Simulation summary

Crystal; Symmetry; Method; Remark; Result
Bi2NiTeO8; Cmmm; r2SCAN+U; has imaginary modes; most negative phonon frequency -354 1/cm
SbTeSe3; P21/m; r2SCAN+rVV10; has imaginary modes; "most negative phonon frequency -61 1/cm; maximum phonon frequency 237 1/cm"
BaSr2V2O8; R-3m; r2SCAN; has imaginary modes; "most negative phonon frequency -96 1/cm; maximum phonon frequency 929 1/cm; highest Γ-point LO phonon wavenumber 929 1/cm"
Sr2YTaO6 (strontium yttrium tantalate); I4/m; r2SCAN; has imaginary modes; "most negative phonon frequency -93 1/cm; maximum phonon frequency 824 1/cm"
MnInF3; Ama2; r2SCAN+U; has imaginary modes; "most negative phonon frequency -28 1/cm; maximum phonon frequency 484 1/cm; highest Γ-point LO phonon wavenumber 475 1/cm"
AgCrO4; Cmcm; r2SCAN; has imaginary modes; most negative phonon frequency -161 1/cm
NiCoAsO6; P-31c; r2SCAN+U; has imaginary modes; most negative phonon frequency -209 1/cm
Pt3Ga; I4/mcm; r2SCAN; has imaginary modes; "most negative phonon frequency -30 1/cm; maximum phonon frequency 226 1/cm"
Sr7W4O19; C2/m; r2SCAN; has imaginary modes; "most negative phonon frequency -57 1/cm; maximum phonon frequency 889 1/cm"
Ba2CaMoO6; Fm-3m; r2SCAN; has imaginary modes; "most negative phonon frequency -77 1/cm; maximum phonon frequency 811 1/cm"
CaC2-type strontium acetylide; -; r2SCAN; has imaginary modes; "most negative phonon frequency -58 1/cm; maximum phonon frequency 1909 1/cm"
RbCdZrF7; Cmcm; r2SCAN; has imaginary modes; "most negative phonon frequency -45 1/cm; maximum phonon frequency 601 1/cm; highest Γ-point LO phonon wavenumber 601 1/cm"